thermal ALD of IrAl on Al/Ir-terminated IrAl(110) from Ir(acac)(CO)2, then Al(CH3)3, then H2, doses: 10 Pa for 2 s then 100 Pa for 10 s then 100 Pa for 10 s, with 5 s purges, acac: acetylacetonate by a mean-field microkinetic model on rev-vdW-DF2 (worse than guessing on published processes) (remark: this model missed its lab check; growth from the precursor alone may be false; the model has no sink for the precursor's carbon, so any that stays limits growth; by-products leave only because the model's crowding weakens their binding; growth, off the film's composition, with solid C favoured; the co-reactant alone keeps depositing its own metal) => net growth per cycle of aluminum at a deposition temperature of 300 °C 3.8 atoms/nm², net growth per cycle of iridium at a deposition temperature of 300 °C 1.6 atoms/nm²
thermal ALD of RhAl on Al/Rh-terminated RhAl(110) from Rh(acac)(CO)2, then Al(CH3)3, doses: 10 Pa for 2 s then 100 Pa for 10 s, with 5 s purges, acac: acetylacetonate by a mean-field microkinetic model on rev-vdW-DF2 (worse than guessing on published processes) (remark: this model missed its lab check; the model has no sink for the precursor's carbon, so any that stays limits growth; saturation is unsure, as dense layers rebuild the surface; self-limited growth, with solid C favoured; not yet steady) => net growth per cycle of aluminum at a deposition temperature of 300 °C 0.29 atoms/nm², net growth per cycle of rhodium at a deposition temperature of 300 °C 0.26 atoms/nm²
thermal ALD of Al3Ti on Al-terminated Al3Ti(110) from TiI4, then Al(CH3)2Cl, then H2, doses: 10 Pa for 2 s then 100 Pa for 10 s then 100 Pa for 10 s, with 5 s purges by a mean-field microkinetic model on optB88-vdW//rev-vdW-DF2 (worse than guessing on published processes) (remark: this model missed its lab check; saturation is unsure, as dense layers rebuild the surface; no growth of Al3Ti, with solid TiC favoured; that may be false, as this functional puts deposition too far uphill) => net growth per cycle of aluminum at a deposition temperature of 100 °C 0.00 atoms/nm², net growth per cycle of titanium at a deposition temperature of 100 °C 0.00 atoms/nm²
thermal ALD of TiAl on Al-terminated γ-TiAl(110) from TiCl4, then Al(CH3CH(CH2)CH3)3, doses: 10 Pa for 2 s then 100 Pa for 10 s, with 5 s purges by a mean-field microkinetic model on r²SCAN+rVV10//rev-vdW-DF2 (worse than guessing on published processes) (remark: this model missed its lab check; saturation is unsure, as dense layers rebuild the surface; the slab's lower magnetic state isn't used; growth, off the film's composition; the amount may depend on the film's assumed reach; the co-reactant alone keeps depositing its own metal; the outcome rests on a by-product's vapour pressure, which is very unsure) => net growth per cycle of aluminum at a deposition temperature of 300 °C 2.7 atoms/nm², net growth per cycle of titanium at a deposition temperature of 300 °C 0.18 atoms/nm²
thermal ALD cycle Ru(CO)₅ → purge → Al(CH₃)₃ → purge for RuAl on the Al-terminated (100) surface of RuAl, doses: 10 Pa for 2 s then 100 Pa for 10 s, with 5 s purges by a mean-field microkinetic model on r²SCAN+rVV10//rev-vdW-DF2 (worse than guessing on published processes) (remark: this model missed its lab check; growth from the precursor alone may be false; the model has no sink for the precursor's carbon, so any that stays limits growth; no growth of RuAl, with solid C favoured; that may be false, as this functional puts deposition too far uphill) => net growth per cycle of aluminum at a deposition temperature of 100 °C 0.00 atoms/nm², net growth per cycle of ruthenium at a deposition temperature of 100 °C 0.00 atoms/nm², net growth per cycle of aluminum at a deposition temperature of 200 °C 0.00 atoms/nm², net growth per cycle of ruthenium at a deposition temperature of 200 °C 0.00 atoms/nm²
thermal ALD of CuAl2 on Al-terminated θ-CuAl2(001) from Cu(acac)2, then AlI3, then H2, doses: 10 Pa for 2 s then 100 Pa for 10 s then 100 Pa for 10 s, with 5 s purges, acac: acetylacetonate by a mean-field microkinetic model on r²SCAN+rVV10//rev-vdW-DF2 (worse than guessing on published processes) (remark: this model missed its lab check; the precursor already loosens a ligand as it lands; the model has no sink for the precursor's carbon, so any that stays limits growth; saturation is unsure, as dense layers rebuild the surface; no growth of CuAl2, with solid Al2O3 favoured; that may be false, as this functional puts deposition too far uphill; not yet steady) => net growth per cycle of aluminum at a deposition temperature of 100 °C 0.00 atoms/nm², net growth per cycle of copper at a deposition temperature of 100 °C 0.0062 atoms/nm², net growth per cycle of aluminum at a deposition temperature of 400 °C 0.00 atoms/nm², net growth per cycle of copper at a deposition temperature of 400 °C 0.00 atoms/nm²
thermal ALD of Al3Sc on Al/Sc-terminated Al3Sc(111) from Sc(Me-amd)3, then Al(CH3CH(CH2)CH3)3, doses: 10 Pa for 2 s then 100 Pa for 10 s, with 5 s purges, Me-amd: N,N'-dimethylacetamidinate by a mean-field microkinetic model on RPBE//rev-vdW-DF2 (worse than guessing on published processes) (remark: this model missed its lab check; the precursor already loosens a ligand as it lands; the model has no sink for the precursor's carbon, so any that stays limits growth; saturation is unsure, as dense layers rebuild the surface; no growth of Al3Sc; that may be false, as this functional puts deposition too far uphill) => net growth per cycle of aluminum at a deposition temperature of 400 °C 0.00 atoms/nm², net growth per cycle of scandium at a deposition temperature of 400 °C 0.00 atoms/nm²
thermal ALD of CoAl on Al/Co-terminated CoAl(110) from Co(acac)3, then Al(CH3)2Cl, then H2, doses: 10 Pa for 2 s then 100 Pa for 10 s then 100 Pa for 10 s, with 5 s purges, acac: acetylacetonate by a mean-field microkinetic model on r²SCAN+rVV10//rev-vdW-DF2 (worse than guessing on published processes) (remark: this model missed its lab check; the model has no sink for the precursor's carbon, so any that stays limits growth; the slab's lower magnetic state isn't used; no growth of CoAl, with solid Al2O3 favoured; that may be false, as this functional puts deposition too far uphill; not yet steady) => net growth per cycle of aluminum at a deposition temperature of 100 °C 0.016 atoms/nm², net growth per cycle of cobalt at a deposition temperature of 100 °C 0.00 atoms/nm², net growth per cycle of aluminum at a deposition temperature of 400 °C 0.14 atoms/nm², net growth per cycle of cobalt at a deposition temperature of 400 °C 0.062 atoms/nm²